{"compound": "KCaSiS3", "space_group": "C2/m, #12", "method": "hybrid DFT (HSE06)", "calculated E_g (direct) [eV]": 3.74, "crystallographic density D_x [g cm⁻³]": 2.15, "decomposition energy (negative if stable) [meV/atom]": 10}
{"compound": "rhombohedral perovskite LaCoO3", "system": "(12-32) surface plane, no spin", "method": "DFT (r2SCAN)", "γ_surf [J/m²]": 1.69}
{"compound": "Hf3ON3", "space_group": "P4/mmm, #123", "method": "DFT (r2SCAN)", "volume per atom [A^3/atom]": 12.3}
{"compound": "MgNi10V2O16", "space_group": "R-3m", "method": "r²SCAN+U", "formation enthalpy [eV atom⁻¹]": -1.59}
{"compound": "ThZr3O8", "space_group": "P-42m, #111", "method": "DFT (r2SCAN)", "calculated E_gap [eV]": 3.98}
{"compound": "Cu24MgAl7S32", "space_group": "P-43m", "method": "DFT (r2SCAN)", "volume per atom [A^3/atom]": 18.0}
{"compound": "Ta2NbRe2", "space_group": "I4/mmm, #139", "system": "(112) surface plane", "method": "DFT (r2SCAN)", "γ_surf [J/m²]": 3.46}
{"compound": "ZrBeB", "space_group": "P63/mmc", "method": "DFT (r2SCAN)", "line resistivity at 8 nm linewidth and 300 K (square cross-section, r2SCAN) [μΩ-cm]": 24.5}